| formula | space group | system | functional | remark | result |
|---|---|---|---|---|---|
| Ba₅SrTa₂N₆ | Amm2, #38 | - | LAK | doubtful: it includes the strain energy of another functional's geometry | mixing energy relative to Sr₃TaN₃ and Ba₃TaN₃ in the Cmcm structure 16.16 meV per atom |
| Cd₅SSe₂Te₂ | Cm, #8 | - | PET-MAD-S 1.6 (machine-learned potential) | - | V/N 30 Å³/atom |
| BaPtPdAl₂ | Cmme, #67 | Sr-for-Ba substitution, 1 of 6 replaced | DFT-PBEsol | - | substitutional energy -0.4 eV |
| CaY3Ni8 | Cm | Cu substituting for Ni (site 3 of 4), 1 in 24 | DFT-HSE06 | - | DOS near E_F (about ±0.4 eV) 0.443 states/eV per atom |
| SrSnO₃(11-20) slab | R-3c, #167 | 11.5-Å-thick slab | r²SCAN+D3(BJ)-ATM | - | electron affinity 4.5 eV |
| Cs₂Na₃Br₅ | C2/m, #12 | - | DFT-r2SCAN | - | V/N 35 Å³/atom |
| ZrCoGe | P4/nmm | (100) surface, 7.6 Å film | DFT-r2SCAN | - | average nearest-neighbor distance 2.436 Å; slab thickness d between the centres of the outermost atoms 6.108 Å; min. internuclear distance 2.333 Å |
| MgAgCl3 | P21/m | - | DFT-PBEsol | without LO-TO splitting | maximum zone-center phonon frequency (no LO-TO splitting) 340 cm-1 |
| BaCuGa2 | Cmcm | - | DFT-r2SCAN | - | bulk modulus K 52 GPa |
| CrRh₃ | Pm-3m, #221 | Ni-for-Cr substitution, 1 of 8 replaced | DFT-r2SCAN | doubtful | DOS near E_F (about ±0.4 eV) 0.982 states/eV per atom; degree of spin polarisation around E_F 22.24 %; total spin magnetic moment of the cell 10.01 μ_B; largest on-site spin moment 2.863 μ_B |
| ScAl₂N₃ | P-6m2, #187 | Hg-for-Al substitution (site 1 of 3), 1 of 12 replaced | B3PW91 | - | computed widest band gap in the vicinity of the Fermi level 1.879 eV; computed HOMO-LUMO energy gap ΔE_HL 1.434 eV; total spin magnetic moment of the cell 1 μ_B; largest on-site spin moment 0.167 μ_B |
| NbNi₂ | Cmcm, #63 | - | DFT-PBEsol | - | V/N 13 Å³/atom |